Within SCAN+rVV10, Ni substituting for Al (NiAl) (site 1 of 2) in D022 Al$_3$Nb (1 of 27 replaced) (remark: doubtful: it includes the strain energy of another functional's geometry) is found to have a substitution energy of 1.19 eV.
Within PBEsol, Sc substituting for Hf (ScHf) in Ir$_2$Hf$_2$Ca (space group I4/mmm) (1 of 10 replaced) is found to have a substitution energy of 0.05 eV.
Within MACE-MPA-0+D3(BJ) (machine-learned potential), S substituting for Cl (SCl) (4-fold site) in BiAgRb$_2$Cl$_6$ (space group I4/m) (1 of 18 replaced) is found to have a substitution energy of 2.06 eV.
Ag substituting for Zn (AgZn) (site 1 of 3) in ZnSe (space group R3m) (1 of 12 replaced) was studied in OFR2 (remark: doubtful: it includes the strain energy of another functional's geometry), where its substitution energy equals 1.97 eV.
Within HSE06, As substituting for Te in NiAs-type MgTe (space group P63/mmc) (1 in 24) (remark: doubtful: it includes the strain energy of another functional's geometry) is found to have a substitution energy of 1.93 eV.
Within r2SCAN, As substituting for O (AsO) (site 2 of 3) in Ruddlesden–Popper Ti$_2$Sr$_3$O$_7$ (1 of 14 replaced) is found to have a substitution energy of 6.41 eV.
Au substituting for Hf (AuHf) (13-fold site) in Hf$_3$Te$_2$ (space group I4/mmm) (1 of 15 replaced) was studied in LDA (remark: doubtful: it includes the strain energy of another functional's geometry), where its substitution energy equals 0.59 eV.
N substituting for S (NS) (site 2 of 3) in W$_3$NbS$_3$Se$_5$ (space group Pm) (1 of 6 replaced) was studied in r²SCAN+rVV10, where its substitution energy equals 1.77 eV.